Computed values

1. alpha-Al₂O₃ (space group R3̄c), H interstitial, total spin moment of 1 μB in the 0 charge state and 0 μB in the -1 charge state: r²SCAN + one-dimensional multiphonon theory with HSE06 coupling (remark: one charge is never the lowest (negative U); from an extrapolated curve; other routes probably dominate; such values missed their lab check badly, and real capture can be far faster) direct nonradiative multiphonon hole capture cross section at room temperature, initial charge state -1 3.2e-22 cm²
2. 2H-AlN, N-on-Al antisite defect, μ_tot(q = -2) = 2 μB, μ_tot(q = -3) = 1 μB, q = -3 in a metastable atomic configuration: HISS + one-dimensional multiphonon theory with HSE06 coupling (remark: such values missed their lab check badly, and real capture can be far faster) direct NMP electron capture cross section, 300 K, charge state -2 9.1e-19 cm²
3. m-ZrO₂, Hg on the Zr site, μ_tot(q = 0) = 0 μB, μ_tot(q = -1) = 1 μB, q = 0 in a metastable atomic configuration: HSE06 + one-dimensional multiphonon theory (remark: a lower electronic state was found; one charge is never the lowest (negative U); the host also self-traps holes; near or past the s-wave limit, so it only shows fast capture; such values missed their lab check badly, and real capture can be far faster) direct nonradiative multiphonon hole capture cross section at room temperature, initial charge state -1 1.8e-14 cm², direct nonradiative multiphonon hole capture cross section at T = 150 K, initial charge state -1 4e-14 cm², direct nonradiative multiphonon hole capture cross section at T = 450 K, initial charge state -1 1e-14 cm², direct multiphonon rate coefficient for hole capture at room temperature into the defect with initial charge q = -1 1.1e-07 cm³/s, E_a(σ_p) near 300 K, q = -1 before capture -0.03 eV
4. monoclinic HfO₂ (space group P2₁/c), P on the O site, O site, CN = 3 (Hf), d_avg = 2.08 Å, M = 1 μB (q = +2), 0 μB (q = +1), metastable at q = +1: r²SCAN + one-dimensional multiphonon theory with HSE06 coupling (remark: it has rearranged away from the named sites; one charge is never the lowest (negative U); the host also self-traps holes; such values missed their lab check badly, and real capture can be far faster) direct nonradiative multiphonon hole capture cross section at room temperature, initial charge state +1 2.8e-21 cm²